Calculated properties

Ba4SrH4(CN2)3 (#12) by HSE06 => calculated energy gap 3.97 eV
AlBeIr2 (#123), spin polarization neglected by r2SCAN => calculated energy gap 0.00 eV
bismuth orthoniobate (#9) by G0W0 with spin-orbit coupling => calculated energy gap 4.16 eV; vs experiment: BiNbO4 (phase not stated): band gap = 2.6 eV
KCsO (#198) by HSE06 => calculated energy gap 2.64 eV